{"formula": "UAu4", "sg": "I4/m", "xc": "r²SCAN", "compression modulus [GPa]": 109}
{"formula": "Hf₄CN₃", "sg": "R3̄m", "case": "(011̄8) facet", "xc": "r²SCAN", "ΔE_O* (r2SCAN) [eV]": -1.59}
{"formula": "In₂Ba", "sg": "Imma", "case": "(011) facet", "xc": "RPBE", "DFT (RPBE) adsorption energy for N* [eV]": 0.72}
{"formula": "LaPdSn2", "sg": "Cmcm", "case": "(110) surface", "xc": "r²SCAN", "remark": "on (110), next to La and Sn", "dissociative adsorption barrier of gas-phase H₂ (r2SCAN) [eV]": 0.072, "energy barrier for H₂ dissociation from the molecularly adsorbed state (r²SCAN) [eV]": 0.23, "H₂ dissociation TS energy (r2SCAN) [eV]": 0.07, "adsorption energy ΔE_ads of H₂ dissociated into neighboring fragments, calculated with r2SCAN [eV]": -0.18}
{"formula": "SrRb₄Cl₆", "sg": "R3̄c", "xc": "r2SCAN+rVV10", "cell volume per atom [Å^3/atom]": 33.0}
{"formula": "Hg2InBr", "sg": "Cmcm", "case": "(111) surface", "xc": "r2SCAN+rVV10", "remark": "perhaps lowered by a distortion", "surface energy per unit area [J/m^2]": 0.28}
{"formula": "Zr₃O₂", "sg": "R3̄c", "xc": "a learned potential, on slabs that it relaxed and DFT didn't", "Wulff-averaged surface energy from slabs optimized by a machine learning interatomic potential without DFT relaxation [J/m^2]": 1.922, "area fraction of the dominant facet family in the Wulff shape (MLIP-relaxed slabs, no DFT relaxation) [%]": 53, "Wulff shape flatness (MLIP-relaxed slabs, no DFT relaxation)": 1, "elongation of the equilibrium crystal shape from slabs relaxed with a machine-learned potential rather than DFT": 1.08, "Wulff particle sphericity Ψ (surface slabs relaxed by a machine-learning force field, not DFT)": 0.96}
{"formula": "NbLaN₂", "sg": "Pnma", "xc": "r²SCAN", "net magnetization [μB per atom]": 0.00}
{"formula": "UNa₃Te₄", "sg": "P2/c", "xc": "r²SCAN", "shear modulus μ [GPa]": 12, "Young's modulus of elasticity [GPa]": 31}
{"formula": "Ir₂MgY₂", "sg": "P4/mbm", "xc": "r²SCAN", "shear modulus μ [GPa]": 30, "Young's modulus of elasticity [GPa]": 82}
{"formula": "Pt₃Ta₂Se₈", "sg": "Pbam", "xc": "r2SCAN+rVV10", "ΔHf [eV/atom]": -0.71}
{"formula": "Cu2ZnO4", "sg": "I41/amd", "xc": "HSE", "cell volume per atom [Å^3/atom]": 11.2}
{"formula": "Ni2GeSi", "sg": "P21/m", "xc": "r²SCAN", "ΔHf [eV/atom]": -0.36}
{"formula": "Ga₂AgLi", "sg": "F4̄3m", "xc": "r2SCAN+rVV10", "ΔHf [eV/atom]": -0.13}
{"formula": "PtBaTeO₆", "sg": "P312", "xc": "r2SCANh", "cell volume per atom [Å^3/atom]": 15.4}
{"formula": "HfRh3", "sg": "Pm-3m", "xc": "r²SCAN", "density ρ [g/cm³]": 13.47, "energy above the lowest-energy combination of other phases [meV/atom]": -94, "cohesive energy [eV/atom]": 6.45, "DOS at the Fermi level [per eV per atom]": 0.80}